Computed values

## rock salt ZnO with Na on 25% of the cation sites and In on 25% of the cation sites, stress-free, one quasi-random Zn24Na12In12O48 cell
r2SCAN+rVV10 results
effective coordination number around Zn: 5.2
average bond length of Zn: 2.123 Å
effective coordination number around In: 5.9
average bond length of In: 2.177 Å
effective coordination number around Na: 5.8
average bond length of Na: 2.326 Å

## fluorinated anatase TiO<sub>2</sub>(101) (F_term = 5.2 nm⁻², F_br = 5.2 nm⁻²) after exchanging 0.9 O nm⁻² for 2 F each, 1.16 nm² cell
HSE06//r2SCAN+rVV10 results
remark: a rebuilt layer, which a real surface needn't reach
vacuum potential energy step change from the unmodified surface, relative to the deep-slab potential: -0.31 eV

## monoclinic ZrO<sub>2</sub>, substitutional N impurity at the O site paired with a substitutional Ti impurity at the Zr site, charge +3, on the O site with 3 Zr at 2.05 to 2.16 Å, atom: N with 2 O at 1.44 to 1.46 Å, 1 Ti at 1.99 Å and 2 Zr at 2.49 to 2.84 Å, part of the defect
PBEsol ΔSCF on r2SCAN geometries results
remark: such values missed their lab check
N 1s core-level shift with respect to N_O in the -1 charge state: 6.10 eV

## cubic Sc<sub>2</sub>O<sub>3</sub> [No. 206], substitutional Ni impurity at the Sc site, on the 8a site with 6 O neighbours at a mean 2.12 Å
r2SCAN with HSE06 band edges results
remark: a further charge may be stable; this method missed its lab check
q<sub>max</sub> (stable charge states): 1 e
lowest stable charge state: -3 e

## rocksalt MgO, substitutional B impurity at the Mg site paired with a substitutional Na impurity at the Mg site, in its lowest form at each charge
r²SCAN results
remark: the supercell may bias an open shell's anisotropy; not checked against measurements
min eig(P<sub>ij</sub>), elastic dipole tensor, q = +1, E<sub>F</sub> − E<sub>VBM</sub> = 0 (positive for expansion): 3.9 eV
middle principal elastic dipole moment at charge +1, Fermi level at VBM (sign convention: positive expands the crystal): 8.3 eV
highest elastic dipole principal value for the defect with charge +1, Fermi level at the top of the valence band (expansion positive): 12.8 eV

## the aqueous cleavage of the Hf-O bond of Hf(OH)3-OTi(OH)3 (a cluster model of doped or mixed HfO2) by H2O2 (keeping its O-O bond), 3 further explicit waters, etchant at 1 mol/L, a path on which the metal first binds the new group
B3LYP-D4/C-PCM results
remark: this method missed its lab check; the metal has fewer neighbors than in many solids, so may react far more easily than its film; the metal may hold too few waters; ωB97M-V's barriers on metals are below measured ones; forms with a further bridge, which can be much lower, were left out
ΔG at 25 °C from the lower to the upper of the two points defining the ωB97M-V barrier: 47.2 kJ mol⁻¹

## InAl<sub>3</sub>As<sub>4</sub> [No. 215], substitutional W impurity at the Al site, an ordered alloy
r2SCAN with HSE06 band edges results
zero-phonon line energy E<sub>ZPL</sub> for capture of a hole by the defect with charge 0: 1.28 eV
lattice relaxation energy for hole capture by the 0 charge state: 0.17 eV
mean phonon energy ħω for hole capture at q = 0: 28 meV
lower bound to the Huang-Rhys S factor for hole capture at a centre in charge state 0: 6.1
classical energy barrier for hole capture by multiphonon emission at charge 0: 1.81 eV
full width at half maximum of the emission band at 300 K for hole capture at charge 0: 0.23 eV

## bare (0001) face of low quartz (SiO<sub>2</sub>) terminated by siloxane groups, reaction SiH2(NEt2)2 → SiH2(NEt2)* + NEt2* (dissociative adsorption), 1.44 nm² cell
HSE06-D3(BJ)//r2SCAN+rVV10 results
remark: one edge is a state of the slab's back
theoretical initial band gap E<sub>g</sub> of the thin slab with its surface states: 7.71 eV
pre-reaction HOMO level of the slab relative to E<sub>vac</sub>: -9.72 eV
slab ε<sub>LUMO</sub> referenced to the vacuum level (before reaction): -2.01 eV

## InF<sub>3</sub>(01-12), ligand transfer F* + SOCl2 → Cl* + SOFCl, which hands Cl to a top In atom (originally bonded to 6 F), 1.17 nm² cell
ωB97M-V//r2SCAN+rVV10 results
remark: not checked against measurements
adsorption energy of the unreacted molecule (negative = exothermic): -0.65 eV
E<sub>rxn</sub>, isolated reactants to isolated products: -0.49 eV
reaction energy from the separated reactants to the adsorbed products, before desorption: -0.66 eV
energy to desorb the gaseous product: 0.17 eV

## CoCl<sub>2</sub>(10-14) with a single CoCl<sub>2</sub> unit added, reaction Co(HCOO)* + Cl* → CoCl(HCOO)(g) at the added Co atom (originally bonded to 4 Cl), 1.49 nm² cell
rev-vdW-DF2//r2SCAN+rVV10 results
remark: not checked against measurements; its electronic state is in doubt
energy change on desorption of the etch product: 1.71 eV

## hydroxylated α-Al<sub>2</sub>O<sub>3</sub>(0001) (15.3 bridging OH/nm²), N atom (in a molecule with no bond to the surface; bonded to 2 C and Mo; one of 2 alike) of intact adsorbed Mo(NtBu)2(NMe2)2, coverage 0.73 per nm²
PBEsol ΔSCF on r2SCAN+rVV10 geometries results
remark: not checked against measurements
N 1s CLS relative to N bonded to 2 C and one Mo in free bis(tert-butylimido)bis(dimethylamido)molybdenum: -0.70 eV

## clean GaAs(110) slab, surface Ga atom (bonded to 3 As, and to N of the adsorbate; 0.2 Å below the adsorbate-free surface's top heavy atom) beside intact adsorbed ZrCp(NMe2)3, coverage 0.74 per nm²
r2SCAN ΔSCF on r2SCAN+rVV10 geometries results
remark: its lab check passed, but had no case like this; its calibration, in a metal, may not carry over
binding energy E<sub>b</sub> of the gallium 2p3/2 level with respect to the vacuum level of the surface without adsorbates (calibrated to one measured line): 1121.61 eV

## monoclinic HfO2 [P21/c], Ba on Hf's site next to interstitial H, net spin 1 μB at charge -2 and 0 μB at charge -3
r2SCAN + one-dimensional multiphonon theory with HSE06 coupling results
remark: one charge is never the lowest (negative U); such values missed their lab check badly, and real capture can be far faster
direct multiphonon electron capture cross-section at 300 K, charge state -2: 4.7e-20 cm²

## RhAl [Pm-3m], free-standing 5.05 nm thick (110) film, 24 atomic layers, 300 K, current along [1-10]
PBEsol + non-self-consistent spin-orbit coupling on rescaled r2SCAN geometries results
remark: not checked against measurements
ballistic conductance divided by width (G<sub>b</sub>/W): 24.4 G₀/nm
area-specific ballistic conductance G<sub>bal</sub>/A: 0.374 ×10¹⁵ S/m²
ballistic G/A as a fraction of the bulk value: 0.888
fraction of bulk conductivity at the same constant scattering time: 0.745

## aqueous cleavage of the Si-O bond of Si(OH)<sub>3</sub>-OSi(CH<sub>3</sub>)<sub>3</sub> (a cluster model of a silylated oxide or low-k film) by water, 3 further explicit waters, in pure water, associative path
ωB97M-V/SMD//B3LYP-D4 results
remark: this method missed its lab check
Gibbs energy of activation at 25 °C taken as the largest increase from the reactants or any preceding minimum: 99.0 kJ mol⁻¹
lg(k/s⁻¹) per bond from Eyring theory in pure H2O at 25 °C: -4.5

## non-crystalline Ga-Zn oxide of metal composition Ga:Zn = 1:2, O atom (bonded to 1 Ga and 2 Zn; to 1 Ga and 3 Zn without the defect; 2.14 Å from the defect) at an O vacancy (charge +2; the missing O was bonded to 2 Ga and 2 Zn; nearest metals Zn at 2.1 Å, Ga at 2.2 Å, Ga at 2.5 Å, Zn at 2.6 Å and Zn at 3.1 Å)
r²SCAN results
remark: not checked against measurements; a learned potential made the glass; includes a lasting rearrangement of the glass; without the cell's charged background, about 0.2 eV higher per unit of positive charge; with the core hole its sign may differ
initial-state oxygen 1s core-electron binding energy minus its mean value in the film without defects: 0.14 eV
initial-state O 1s core-level binding energy shift relative to the same atom in the defect-free structure: 0.13 eV

## reaction Cu(CH3C(O)CHC(CH2)O)(acac)* → Cu(acac)* + CH3C(O)CHC(CH2)O* on Al/Cu-terminated θ-CuAl2(101), acac: acetylacetonate
r2SCAN+rVV10//rev-vdW-DF2 results
remark: the same calculation in rev-vdW-DF2 missed its lab check; the saddle has no imaginary mode on a rigid slab; further bonds break past the saddle
energy barrier for the surface reaction from the adsorbed initial state: 0.00 eV

## H-terminated InP(001)-(2×2), reaction SiH4(g) + H* → SiH3* + H2(g) (exchange with a surface group; the molecule's H atom bonds to the surface group's H atom, and the rest of the molecule stays on the surface) at a surface P atom, one H on each dimer, 1.39 nm² cell
rev-vdW-DF2//r2SCAN+rVV10 results
remark: not checked against measurements
energy of reaction between isolated reactants and isolated products: -0.15 eV
reaction energy from separated reactants to separated products, best site found: -0.35 eV
reaction energy from separated reactants to adsorbed products, before desorption: -0.19 eV

## Rh(EtCp)(CO)2 adsorbed on Rh(111) precovered with 7.6 O per nm², 1.57 nm² cell
r2SCAN+rVV10//rev-vdW-DF2 results
remark: the same calculation in rev-vdW-DF2 missed its lab check on clean surfaces; the layer rearranges into a higher form than its reference, and a lower one may exist; the layer has a lower arrangement that the search missed; the search may have missed a lower arrangement of the layer; the slab's lower magnetic state isn't used
adsorption energy (negative values indicate binding): -3.03 eV

## HfZrO<sub>4</sub> [No. 7], substitutional Sc impurity at the Hf site, net spin 1 μB at charge 0 and 0 μB at charge -1
r²SCAN results
remark: the same atoms are lower as another defect; such barriers missed their lab check, and real ones can be far lower
classical electron-capture energy barrier from the crossing of the configuration-coordinate curves, initial charge 0: 2.39 eV

## wurtzite ZnO with Ge on 4.17% of the cation sites and compensating vacancies on 4.17% of the cation sites, stress-free, one quasi-random Zn44Ge2O48 cell, lowest unconstrained path found for polarization reversal in 48 formula units
HSE06 on r2SCAN+rVV10 geometries results
remark: not checked against measurements
activation barrier for ferroelectric switching: 30.2 meV per formula unit

## non-crystalline In-Ga oxide of metal composition In:Ga = 1:1, O atom (neighbours Ga at 1.85 Å (which has 4 O), In at 2.15 Å (5 O), In at 2.22 Å (6 O), In at 2.23 Å (5 O); 1.47 Å from the defect) at an O vacancy (charge +2; the missing O was bonded to 3 In and 1 Ga; nearest metals In at 2.0 Å, In at 2.1 Å, Ga at 2.3 Å, In at 2.5 Å and Ga at 3.3 Å), 1 eV broadening, energy scale calibrated to ZnO's measured peak
r2SCAN with half a core hole results
remark: not checked against measurements; a learned potential made the glass
O K-edge absorption cross section at the 1st of 3 peaks: 1.16 Mb
absolute height of the 2nd of 3 peaks in the oxygen K-edge absorption spectrum: 1.02 Mb
O K-edge NEXAFS cross section at the 3rd of 3 maxima: 0.66 Mb

## amorphous indium gallium zinc oxide with an atomic ratio of In:Ga:Zn = 1:2:1, In atom (with a share of the trapped electrons; neighbours O at 2.17, 2.26, 2.27 and 2.43 Å; nearest metal Zn at 2.80 Å; 1.64 Å from the defect) at an O vacancy (charge 0; the missing O was bonded to 1 In and 2 Zn; nearest metals Zn at 1.6 Å, In at 1.6 Å, Zn at 1.9 Å, Ga at 3.4 Å and Ga at 3.6 Å)
r²SCAN results
remark: such values missed their lab check, which had only other elements; a learned potential made the glass
¹¹⁵In quadrupolar coupling constant C_Q: -261 MHz
η<sub>Q</sub>: 0.84

## the gas-phase dissociation MnCp(CO)2(CNMe)⁺ → MnCp(CO)2⁺ + CNMe, CNMe: methyl isocyanide
ωB97M-V//ωB97X-D3(BJ) results
remark: not checked against measurements; far from the other functionals; the double hybrid and the other functionals disagree; a ground state's spin is unsure
E<sub>diss</sub> at 0 K: 1.97 eV